CuScSeTe (R3m), at the lattice parameters of CuGaSeTe
functional: r2SCAN+rVV10
remark: doubtful
mean Fermi velocity: 1.778 10⁵ m/s

V2MoNi intermetallic (P4/mmm), at a pressure of 1.5 GPa
functional: v2-sregTM
remark: doubtful
mean Fermi velocity: 2.373 10⁵ m/s

MgCa (Pm-3m)
functional: TPSS
remark: doubtful
mean Fermi velocity: 5.463 10⁵ m/s

TiWB2 (titanium tungsten boride) (Amm2)
functional: r2SCAN
remark: doubtful
mean Fermi velocity: 4.791 10⁵ m/s